First-principles data

With B3LYP-D4/C-PCM with no outer waters, we obtain for aqueous-phase [In(HP2O7)(OH)(H2O)3]− (octahedral, singlet, ligand bound by 2 phosphoryl O, protonated at phosphoryl O; ligand, in any protonation state: pyrophosphate) a shortest bond length from In to the ligand's phosphoryl O of 2.160 Å, a longest bond length from In to the ligand's phosphoryl O of 2.197 Å, a length of the In–O(H) bond of 2.058 Å, a length of the shortest In–OH₂ bond of 2.250 Å and a largest In–O_w bond distance of 2.285 Å.